Simulation summary

formula; symmetry; method; result
Sc₆RhCu₂; Immm, No. 71; DFT-r2SCAN; "mean Sc Bader volume 14.3 Å³; mean Rh Bader volume 36.7 Å³; mean Cu Bader volume 24.2 Å³"
BaCa2CdS4; Cmcm; r2SCAN+rVV10; "mean Ba Bader volume 26.8 Å³; mean Ca Bader volume 13.6 Å³; mean Cd Bader volume 18.1 Å³; mean S Bader volume 32.4 Å³"
MgNpBr6; C2/m; r2SCAN+rVV10; "mean Mg Bader volume 6.0 Å³; mean Np Bader volume 19.4 Å³; mean Br Bader volume 37.3 Å³"
LiMgPd4Sn2; R-3m; DFT-r2SCAN; "mean Li Bader volume 3.4 Å³; mean Mg Bader volume 5.4 Å³; mean Pd Bader volume 20.9 Å³; mean Sn Bader volume 18.6 Å³"
Na₃Ca₂WO₆; C2/m, No. 12; r2SCAN+U; "mean Na Bader volume 8.3 Å³; mean Ca Bader volume 11.4 Å³; mean W Bader volume 10.0 Å³; mean O Bader volume 15.8 Å³"
tavorite-type Fe(SO₄)F; C2/c, No. 15; r2SCAN+U; "mean Fe Bader volume 7.3 Å³; mean S Bader volume 3.3 Å³; mean O Bader volume 14.6 Å³; mean F Bader volume 13.9 Å³"
Co₁₃Ga₃; Amm2, No. 38; DFT-r2SCAN; "mean Co Bader volume 11.2 Å³; mean Ga Bader volume 11.8 Å³"
V(SO₄)₂; P1, No. 1; r2SCAN+U; "mean V Bader volume 7.0 Å³; mean S Bader volume 3.6 Å³; mean O Bader volume 15.4 Å³"
Cs₂MgNiBr₆; R3̄m, No. 166; r2SCAN+U+rVV10; "mean Cs Bader volume 36.4 Å³; mean Mg Bader volume 5.9 Å³; mean Ni Bader volume 11.3 Å³; mean Br Bader volume 35.2 Å³"
Ca₅Pd₄In; P4/mmm, No. 123; DFT-r2SCAN; "mean Ca Bader volume 13.9 Å³; mean Pd Bader volume 30.3 Å³; mean In Bader volume 37.1 Å³"
Cu2ZnSnS4; I-42m; DFT-r2SCAN; "mean Cu Bader volume 13.9 Å³; mean Zn Bader volume 13.2 Å³; mean Sn Bader volume 18.6 Å³; mean S Bader volume 24.7 Å³"
ScNiPd; C2/m, No. 12; DFT-r2SCAN; "mean Sc Bader volume 10.1 Å³; mean Ni Bader volume 15.6 Å³; mean Pd Bader volume 19.1 Å³"
NiSc2SnO6; R3; r2SCAN+U; "mean Ni Bader volume 9.3 Å³; mean Sc Bader volume 8.5 Å³; mean Sn Bader volume 10.1 Å³; mean O Bader volume 13.0 Å³"
CuScSnS₃; P2₁/m, No. 11; DFT-r2SCAN; "mean Cu Bader volume 12.0 Å³; mean Sc Bader volume 10.2 Å³; mean Sn Bader volume 21.7 Å³; mean S Bader volume 25.8 Å³"
Zr2FeZn; P4/mmm; DFT-r2SCAN; "mean Zr Bader volume 15.8 Å³; mean Fe Bader volume 19.8 Å³; mean Zn Bader volume 19.3 Å³"
Tm₂MoO₆; C2/c, No. 15; DFT-r2SCAN; "mean Tm Bader volume 12.0 Å³; mean Mo Bader volume 9.2 Å³; mean O Bader volume 12.7 Å³"